DFT results

Formula  Space group  Theory  Theoretical VBM–CBM gap [eV]
SrFeGe  P4/nmm, No. 129  HSE06  0.18